An ordered monolayer of the carboxylic acid C9H18O2 (R-COOH → RCOO* + ½ H2, R = octyl) on bare WC(0001), ending in W was studied in BEEF-vdW on rev-vdW-DF2 geometries (remark: not checked against measurements; a small difference, which magnifies errors; at one density or more, a carboxylate has bent over, and binds through its carbon too), where its reaction energy per added molecule (on going from 3.90 to 4.55 per nm², negative if favourable) equals -1.1 eV and its reaction energy per added molecule (on going from 4.55 to 5.47 per nm², negative if favourable) equals -2.9 eV.
An ordered monolayer of the phosphonic acid C6H2F5O3P (R-PO(OH)2 → RPO3H* + H*, R = pentafluorophenyl, H* on a surface anion) on unmodified ZrO2(-111) in the monoclinic phase was studied in optB88-vdW on rev-vdW-DF2 geometries (remark: not checked against measurements; a small difference, which magnifies errors; at one density or more, protons moved, so the layer isn't quite the equation's product), where its reaction energy per added molecule (on going from 2.25 to 3.38 per nm², negative if favourable) equals -3.3 eV.
An ordered monolayer of the thiol C7H8S (R-SH → RS* + H*, R = benzyl, H* on a surface anion) on unmodified AlN (10-10) surface was studied in BEEF-vdW on rev-vdW-DF2 geometries (remark: not checked against measurements; a small difference, which magnifies errors), where its reaction energy per added molecule (on going from 2.59 to 3.24 per nm², negative if favourable) equals -3.4 eV and its reaction energy per added molecule (on going from 3.24 to 4.32 per nm², negative if favourable) equals -2.6 eV.
Within rev-vdW-DF2, an ordered monolayer of the sulfonic acid C12H26O3S (R-SO3H → RSO3* + H*, R = dodecyl, H* on a surface anion) on bare α-Al2O3(1-102) (remark: not checked against measurements; a small difference, which magnifies errors) is found to have a reaction energy per added molecule (on going from 2.74 to 4.11 per nm², negative if favourable) of -4.4 eV.